Calculated properties

| Crystal | Space group | System | Functional | Remark | Result |
|---|---|---|---|---|---|
| α-trisilicon tetranitride | - | interstitial Ta | DD-RSH-CAM | a lower state may be missing; spin-orbit coupling matters here, and is left out; less sure for a partly filled d or f shell; this method missed its lab check | (−2/−1) CTL above the VBM 6.04 eV; (−2/−1) CTL below the CBM 1.22 eV |
| 4H-SiC | P63mc | P on Si's site next to interstitial H, on the hexagonal site of Si, net spin 0 μB at charge +2 and 1 μB at charge +1, in a metastable form at charge +2 | HISS | one charge is never the lowest (negative U); the pair isn't bound at some charges; this method missed its lab check | (+1/+2) CTL above the VBM 1.93 eV; (+1/+2) CTL below the CBM 1.75 eV |